DFT results

Q: What does r2SCAN+U give for trigonal MnLaSbO6 [P312] (at a temperature of 600 K)?
A: The 100 × F_cubic/F_harmonic at classical thermal displacements is 19, the percentage contribution of four-phonon processes to the scattering of heat-carrying phonons is 9 and the coherences' conductivity κC as a percentage of total lattice thermal conductivity is 8.

Task: estimate the r²SCAN result for monoclinic ScY3S6 [P2_1/m] (at a temperature of 600 K).
Answer: 100 × F_cubic/F_harmonic at classical thermal displacements 23, percentage contribution of four-phonon processes to the scattering of heat-carrying phonons 8 and coherences' conductivity κC as a percentage of total lattice thermal conductivity 20

Q: What does r²SCAN give for Bi2MgS4 [C2/m] (at 300 K)?
A: The 100 × F_cubic/F_harmonic at classical thermal displacements is 18, the percentage contribution of four-phonon processes to the scattering of heat-carrying phonons is 10 and the coherences' conductivity κC as a percentage of total lattice thermal conductivity is 14.

Task: estimate the r²SCAN result for Ho3GaO6 [Cmc21] (at 600 K).
Answer: 100 × F_cubic/F_harmonic at classical thermal displacements 22, percentage contribution of four-phonon processes to the scattering of heat-carrying phonons 10 and coherences' conductivity κC as a percentage of total lattice thermal conductivity 17

Task: estimate the r2SCAN+rVV10 result for rhombohedral InSbSe2 [R-3m] (at a temperature of 300 K).
Answer: 100 × F_cubic/F_harmonic at classical thermal displacements 27, percentage contribution of four-phonon processes to the scattering of heat-carrying phonons 19 and coherences' conductivity κC as a percentage of total lattice thermal conductivity 20

Task: estimate the r2SCAN+U result for HfV2O6 [C2/m] (at 600 K).
Answer: 100 × F_cubic/F_harmonic at classical thermal displacements 21, percentage contribution of four-phonon processes to the scattering of heat-carrying phonons 17 and coherences' conductivity κC as a percentage of total lattice thermal conductivity 15

Task: estimate the r²SCAN result for MnP-type SnPd (at a temperature of 300 K).
Answer: 100 × F_cubic/F_harmonic at classical thermal displacements 23, percentage contribution of four-phonon processes to the scattering of heat-carrying phonons 8 and coherences' conductivity κC as a percentage of total lattice thermal conductivity 5

Q: What does r2SCAN+U give for cubic V2TiO4 [Fd-3m] (at a temperature of 300 K)?
A: The 100 × F_cubic/F_harmonic at classical thermal displacements is 17, the percentage contribution of four-phonon processes to the scattering of heat-carrying phonons is 6 and the coherences' conductivity κC as a percentage of total lattice thermal conductivity is 2.

Task: estimate the r²SCAN result for monoclinic BaVO6P [P2_1/c] (at a temperature of 600 K).
Answer: 100 × F_cubic/F_harmonic at classical thermal displacements 20, percentage contribution of four-phonon processes to the scattering of heat-carrying phonons 20 and coherences' conductivity κC as a percentage of total lattice thermal conductivity 41

Q: What does r2SCAN+U give for Cu2ScCrO4 [P-3m1] (at 600 K)?
A: The 100 × F_cubic/F_harmonic at classical thermal displacements is 24, the percentage contribution of four-phonon processes to the scattering of heat-carrying phonons is 20 and the coherences' conductivity κC as a percentage of total lattice thermal conductivity is 3.

Q: What does r2SCAN+U give for monoclinic FeAgF5 [C2/c] (at a temperature of 300 K)?
A: The 100 × F_cubic/F_harmonic at classical thermal displacements is 21, the percentage contribution of four-phonon processes to the scattering of heat-carrying phonons is 23 and the coherences' conductivity κC as a percentage of total lattice thermal conductivity is 28.

Q: What does r2SCAN+U give for monoclinic V3Mg2O8 [C2/m] (at a temperature of 300 K)?
A: The 100 × F_cubic/F_harmonic at classical thermal displacements is 15, the percentage contribution of four-phonon processes to the scattering of heat-carrying phonons is 5 and the coherences' conductivity κC as a percentage of total lattice thermal conductivity is 9.